{"compound": "Cd2OSe", "space_group": "#36", "method": "N12", "average DOS within approximately ±0.2 eV of the Fermi level [states/eV per atom]": 0.066}
{"compound": "(101)-oriented Mn2FeB2 surface", "space_group": "#127", "system": "9.0-Å-thick slab", "method": "HSE06", "remark": "doubtful: it includes the strain energy of another functional's geometry", "surface energy [J/m^2]": 2.73}
{"compound": "AlSnS2", "space_group": "#166", "method": "HSE06", "calculated bandgap energy [eV]": 0.00}
{"compound": "MnCoSn4", "system": "(100) film, about 10 Å thick, with Al for the outermost Sn", "method": "r2SCAN", "average DOS within approximately ±0.2 eV of the Fermi level [states/eV per atom]": 0.530, "degree of spin polarisation around E_F [%]": -21.90, "maximum local spin moment [μB]": 4.216}
{"compound": "TiSiO4 (titanium orthosilicate)", "space_group": "#113", "system": "(100) slab, 6.6-Å-thick slab", "method": "HSE06", "average nearest-neighbour interatomic distance [Å]": 1.755, "film thickness measured between the outermost atomic centers [Å]": 6.197, "smallest interatomic separation [Å]": 1.700}
{"compound": "W3Mo2Ge2Si8", "space_group": "C2/m", "system": "(001) surface, 11.4 Å film", "method": "r2SCAN+D3(BJ)+SOC", "workfunction [eV]": 4.19}
{"compound": "HfZrTa2Se8", "space_group": "#12", "system": "2D slab, 1 ML", "method": "r2SCAN+D3(BJ)", "average nearest-neighbour interatomic distance [Å]": 2.610, "separation of the outermost nuclei along the surface normal [Å]": 3.281, "unit cell dimension a [Å]": 3.618, "length of lattice vector b [Å]": 12.60}
{"compound": "La3Rh9B2Sb", "space_group": "#164", "system": "Cl substitutional on B, 1 in every 4 substituted", "method": "r2SCAN", "unit cell dimension a [Å]": 5.831, "cell parameter along the c axis [Å]": 9.264, "average distance from the dopant site to its 6 nearest neighbors [Å]": 2.395, "atomic volume change ΔΩ/Ω_0 [%]": 3.637}
{"compound": "(010)-oriented Bi3SbSe6 surface", "space_group": "#11", "system": "6.1-Å-thick slab", "method": "r2SCAN", "remark": "doubtful: it includes the strain energy of another functional's geometry", "surface energy [J/m^2]": 0.34}
{"compound": "AlPSe3", "space_group": "#12", "system": "neutral Se-on-P antisite, supercell size: 30 atoms", "method": "PBEsol+D3", "remark": "doubtful", "total spin magnetic moment of the cell [μB]": 0.000, "maximum local spin moment [μB]": 0.000}
{"compound": "Ba3Cu3Si2", "space_group": "#166", "system": "neutral Ba-on-Cu antisite, 32-atom cell, chemical potentials of the pure elements", "method": "vdW-DF-cx", "remark": "doubtful: it includes the strain energy of another functional's geometry", "formation energy E_f [eV]": 1.55}
{"compound": "(100)-oriented Ag2ClBr surface", "space_group": "#42", "system": "16.8-Å-thick slab", "method": "N12-SX", "CBM depth below vacuum [eV]": 3.98}